When pyrochlore praseodymium stannate is calculated with HSE06 (remark: 4f moments left out), the net magnetization is 0.00 μB per atom. We ran r2SCAN on a dilute Cl solute in ordered Zr0.5Ti0.5C in R-3m and found that its enthalpy of solution of Cl substituting for C is -1.47 eV, its heat of solution of chlorine on the carbon sublattice at the solubility limit is 1.33 eV and its ΔV per Cl-for-C substitution is 10.6 Å3. We ran r2SCAN on CoCuNi6(0001) surface in R-3m (slab: large) and found that its r2SCAN-calculated hydrogen adsorption energy ΔE_H is -0.509 eV, its CO adsorption energy using the regularized-restored SCAN (r²SCAN) functional is -1.77 eV and its atomic hydrogen adsorption energy minus CO adsorption energy from the r²SCAN meta-GGA is 1.26 eV. We ran r2SCAN on Nb2VC2 in R-3m and found that its G is 143 GPa and its E-modulus is 360 GPa. When Ag2GeS4Sr in I222 is calculated with r2SCAN, the donor level depth EC − ED (hydrogenic model) is 27.6 meV, the orbit radius of a donor electron in the hydrogenic model is 20.4 Å and the static relative permittivity εr screening a point charge is 12.8. We ran r2SCAN on Cu2RbSb2 in C2/m and found that its mean atomic volume is 26.4 A^3/atom. We ran r2SCAN on the (301) surface of FeCo8 in I4/mmm (remark: on (301), next to Co) and found that its dissociation barrier of adsorbed H2 (r2SCAN) is 0.06 eV, its r2SCAN dissociative adsorption energy of H2 (adjacent fragments) is -1.29 eV and its r2SCAN TS energy for H2 dissociation relative to the gas-phase molecule and clean surface is -0.26 eV. We ran r2SCAN on neutral Va(O) in zinc pyrovanadate in P-1 (O-rich regime) and found that its formation energy is 3.55 eV. We ran r2SCAN+rVV10 on Bi3OSe3 in P6_3/m and found that its mean atomic volume is 28.0 A^3/atom. We ran r2SCAN on Ge4Ni4Y3 in Immm and found that its net magnetization is 0.00 μB per atom. We ran r2SCAN+rVV10 on beta-NaFeO2-type lithium gallium selenide(010) surface (atoms: as cut) and found that its semi-local DFT ionization potential (IP) is 5.79 eV and its electron affinity Eea calculated with a semilocal XC functional is 3.05 eV. We ran HSE06 on Er2C2Te in C2/m (remark: 4f levels left out) and found that its computed bandgap is 0.00 eV. When AgGd2RbS4(130) surface in Cmcm is calculated with r2SCAN+rVV10, the E_vac − E_VBM is 4.88 eV. We ran r2SCAN on Y2Mn2O7 in Fd-3m and found that its G is 121 GPa and its E-modulus is 306 GPa. We ran r2SCAN0 on Ba24O40Si7V in I-4m2 (remark: the magnetic order is undecided) and found that its net magnetization is 0.01 μB per atom. When RuS8Ta3 in Imm2 is calculated with r2SCAN, the maximum atomic magnetic moment μ_max is 0.29 μ_B, the μ0M is 0.00 T, the unsigned degree of spin polarisation at EF is 0.00 % and the ferromagnetic stabilization energy relative to the lowest competing magnetic order is -33 meV per magnetic atom.